* trirutile Fe2LiF6 in P42nm: r2SCAN+U magnetic moment 0.00 μB per atom
* RhCo2Sc6 in Immm: r2SCAN magnetic moment 0.00 μB per atom
* USc2Tl2S6 in C2/m: r2SCAN+rVV10 magnetic moment 0.00 μB per atom
* Rh2FeW in P4/mmm: r2SCAN magnetic moment 0.49 μB per atom
* FeTh2B10 in Pbam: r2SCAN magnetic moment 0.00 μB per atom
* Pt3Ni13 in Amm2: r2SCAN magnetic moment 0.69 μB per atom
* Hf3Co2Pd in P4/mmm: r2SCAN magnetic moment 0.00 μB per atom
* InZrRh2 in Fm-3m: r2SCAN magnetic moment 0.10 μB per atom
* EuCaP2O7 in P-1: r2SCAN magnetic moment 0.64 μB per atom
* NbTiAs2 in P-3m1: r2SCAN magnetic moment 0.00 μB per atom
* AgH2F6 in C2/m: r2SCAN+rVV10 magnetic moment 0.00 μB per atom
* YbSbI6 in C2: r2SCAN+rVV10 magnetic moment 0.00 μB per atom